Computed values

[r²SCAN] rhombohedral potassium cyanide (space group R3̄m): atomic volume = 19.2 A^3/atom